Computed values

We ran Stillinger-Weber (force field) on HgCd4S5 in I-4 and found that its elastic stiffness c44 is 42.90 GPa, its Poisson's ratio (Voigt–Reuss–Hill average) is 0.249, its isotropic aggregate VP is 4.566 km s⁻¹, its vt (polycrystal) is 2.640 km s⁻¹ and its Debye temperature (elastic) is 298.8 K. When Cd2SeTe in P-4m2 is calculated with CHGNet 0.3.0+D3(BJ) (machine-learned potential), the cell volume per atom is 31.6 Å³/atom. We ran LDA on a 2D form of Au3Ga3Se4Te2 (in the In3Ga3Se4Te2 lattice) and found that its electronic density of states near the Fermi level (within about 0.2 eV) is 0.314 states/eV per atom. We ran HSE12 on C4H16B5NO11 in P1 (-0.75% (001) biaxial strain) and found that its computed band gap is 7.72 eV. We ran TASK on HgZn3S4 in P3m1 (-2% (0001) biaxial strain) and found that its harmonic mean of the directional hole effective masses is 0.635 mₑ. When Ti2NiSi2 in P4/mbm is calculated with SevenNet-0 (machine-learned potential), the elastic stiffness c44 is 91.58 GPa, the Poisson's ratio (Voigt–Reuss–Hill average) is 0.326, the isotropic aggregate VP is 7.409 km s⁻¹, the vt (polycrystal) is 3.762 km s⁻¹ and the Debye temperature (elastic) is 523.5 K. When Pd3Cu2 in R-3m is calculated with HSE06, the electronic density of states near the Fermi level (within about 0.2 eV) is 0.472 states/eV per atom. We ran GLLB-SC on GeSb4S7 in P-3m1 and found that its electron effective mass m* is 0.25 mₑ. We ran PBEsol on In2BiSe in R-3m and found that its average band velocity magnitude at EF is 9.026 10⁵ m/s. When Co2NiCu2 in C2/m (under uniaxial strain of -2% in the [010] direction) is calculated with PET-OMat-S (machine-learned potential), the elastic strain energy is 3.015 meV per atom and the uniaxial tensile stress (negative in compression) is -4.489 GPa. We ran PBEsol on Ga2Sn4BiAs in P1 and found that its density is 6.012 g/cm³, its mean nearest-neighbour distance is 2.680 Å, its cell parameter a is 7.668 Å, its lattice parameter b is 7.682 Å and its c-axis length is 8.909 Å. We ran r2SCANh on MgCd3Te4 in I-42m (+1.5% (110) biaxial strain) and found that its computed minimum direct energy gap is 1.924 eV.